Q: What does r2SCAN give for tetraindium triselenide (space group Pnnm) (temperature: 600, carriers: electrons, doping: 19)?
A: The electron drift mobility along the second-best axis at T = 600 K from AMSET is 99 cm2/V·s, the relative contribution of polar optical phonons to electron scattering in the pure crystal at 600 K is 97 %, the inverse electron lifetime due to polar phonons in the impurity-free crystal at 600 K is 90.8 per ps, the electron mobility at n = 10¹⁹ cm⁻³ and 600 K (AMSET) is 95 cm2/V·s, the n-type electrical conductivity from AMSET at a carrier density of 10¹⁹ cm⁻³ and T = 600 K is 152 S/cm and the peak n-type thermoelectric power factor S²σ at 600 K along the most favorable axis, from AMSET is 12.4 μW/(cm K²).

Q: What does r2SCAN give for Ag₂MgSiTe₄ (space group I4̄) (temperature: 600, carriers: electrons, doping: 19)?
A: The electron drift mobility along the second-best axis at T = 600 K from AMSET is 68 cm2/V·s, the relative contribution of polar optical phonons to electron scattering in the pure crystal at 600 K is 88 %, the inverse electron lifetime due to polar phonons in the impurity-free crystal at 600 K is 65.8 per ps, the electron mobility at n = 10¹⁹ cm⁻³ and 600 K (AMSET) is 46 cm2/V·s, the n-type electrical conductivity from AMSET at a carrier density of 10¹⁹ cm⁻³ and T = 600 K is 73 S/cm and the deformation potential Ξ of the conduction band is 3.6 eV.

Q: What does r2SCAN give for Cu₂ZrSe₃ (space group C2/m) (temperature: 600, carriers: electrons, doping: 19)?
A: The electron drift mobility along the second-best axis at T = 600 K from AMSET is 14 cm2/V·s, the relative contribution of polar optical phonons to electron scattering in the pure crystal at 600 K is 96 %, the inverse electron lifetime due to polar phonons in the impurity-free crystal at 600 K is 104.0 per ps, the electron mobility at n = 10¹⁹ cm⁻³ and 600 K (AMSET) is 18 cm2/V·s, the n-type electrical conductivity from AMSET at a carrier density of 10¹⁹ cm⁻³ and T = 600 K is 29 S/cm and the peak n-type thermoelectric power factor S²σ at 600 K along the most favorable axis, from AMSET is 32.1 μW/(cm K²).

Q: What does r2SCAN give for K₂ZnTe₂ (space group Ibam) (temperature: 600, carriers: electrons, doping: 19)?
A: The electron drift mobility along the second-best axis at T = 600 K from AMSET is 4 cm2/V·s, the relative contribution of polar optical phonons to electron scattering in the pure crystal at 600 K is 99 %, the inverse electron lifetime due to polar phonons in the impurity-free crystal at 600 K is 505.3 per ps, the electron mobility at n = 10¹⁹ cm⁻³ and 600 K (AMSET) is 3 cm2/V·s, the n-type electrical conductivity from AMSET at a carrier density of 10¹⁹ cm⁻³ and T = 600 K is 5 S/cm and the peak n-type thermoelectric power factor S²σ at 600 K along the most favorable axis, from AMSET is 5.4 μW/(cm K²).

Task: estimate the r2SCAN result for SrLa2Se4 (space group I-42d) (temperature: 600, carriers: electrons, doping: 19).
Answer: electron drift mobility along the second-best axis at T = 600 K from AMSET 3 cm2/V·s, relative contribution of polar optical phonons to electron scattering in the pure crystal at 600 K 99 %, inverse electron lifetime due to polar phonons in the impurity-free crystal at 600 K 343.1 per ps, electron mobility at n = 10¹⁹ cm⁻³ and 600 K (AMSET) 3 cm2/V·s, n-type electrical conductivity from AMSET at a carrier density of 10¹⁹ cm⁻³ and T = 600 K 5 S/cm and peak n-type thermoelectric power factor S²σ at 600 K along the most favorable axis, from AMSET 8.5 μW/(cm K²)

Q: What does r2SCAN give for Sr₂Bi₂Te₅ (space group P3̄m1) (temperature: 600, carriers: electrons, doping: 19)?
A: The electron drift mobility along the second-best axis at T = 600 K from AMSET is 35 cm2/V·s, the relative contribution of polar optical phonons to electron scattering in the pure crystal at 600 K is 98 %, the inverse electron lifetime due to polar phonons in the impurity-free crystal at 600 K is 166.4 per ps, the electron mobility at n = 10¹⁹ cm⁻³ and 600 K (AMSET) is 22 cm2/V·s, the n-type electrical conductivity from AMSET at a carrier density of 10¹⁹ cm⁻³ and T = 600 K is 36 S/cm and the peak n-type thermoelectric power factor S²σ at 600 K along the most favorable axis, from AMSET is 2.8 μW/(cm K²).